Calculated properties

According to r2SCAN+SOC, orthorhombic TiZrRb4Sb4 in I222 has a formation energy from the elements of -0.64 eV/atom.
At the r²SCAN level, orthorhombic Al6MoNb in Cmmm shows a formation energy from the elements of -0.40 eV/atom.
According to PBEsol, tetragonal Cu6IrNi in P4/mmm has a formation energy from the elements of 0.08 eV/atom.
According to mBEEF, trigonal Al4Cu2AgIr in P3m1 (remark: doubtful: it includes the strain energy of another functional's geometry) has a formation energy from the elements of -0.45 eV/atom.
At the r²SCAN level, rhombohedral Al3In2AsSb4 in R3m shows a formation energy from the elements of -0.29 eV/atom.
At the PET-MAD-S 1.6 (machine-learned potential) level, RuRh2In3 in I4/mmm (I4/mmm order with 56% unlike pairs) shows a formation energy from the elements of -0.37 eV/atom.
At the MACE-MPA-0 (machine-learned potential) level, orthorhombic CdRh2Nd in Pmma shows a formation energy from the elements of -0.45 eV/atom.
At the WC level, monoclinic Hf4Zn3MgN8 in C2 (remark: doubtful: it includes the strain energy of another functional's geometry) shows a formation energy from the elements of -1.29 eV/atom.
According to PBEsol, tetragonal ZnNi2Ti in P4/mmm has a formation energy from the elements of -0.37 eV/atom.
Experiment gives P2S3 (phase not stated) a formation enthalpy of -19.2 kcal/mol, or -0.167 eV/atom (relative to white phosphorus). At the r2SCAN+D3(BJ) level, orthorhombic P2S3 in Pnma shows a formation energy from the elements of -0.10 eV/atom.
According to PBEsol, KTlBa2Br6 in R3 has a formation energy from the elements of -1.93 eV/atom.
According to r²SCAN, URh2Ge2 in P4/nmm (remark: not the ground state; doubtful) has a formation energy from the elements of -0.68 eV/atom.
At the PBEsol level, cubic GaFeMnMo in P-43m shows a formation energy from the elements of -0.14 eV/atom.
According to r²SCAN, Zn2Si2As3P in C2 has a formation energy from the elements of -0.31 eV/atom.
At the RPA@r2SCAN level, tetragonal Ni2RuAgC in P4/mmm shows a formation energy from the elements of 0.26 eV/atom.
According to r²SCAN, rhombohedral Tl2SrAs2 in R-3m has a formation energy from the elements of -0.54 eV/atom.